Computed values

Calculations on the wurtz-stannite Li$_2$CdSiS$_4$(010) surface (Li$_2$S$_2$ termination above S) with r²SCAN yield a displacement of surface lithium atoms away from the middle of the slab of -0.28 Å and a displacement of surface sulfur atoms away from the middle of the slab of 0.09 Å.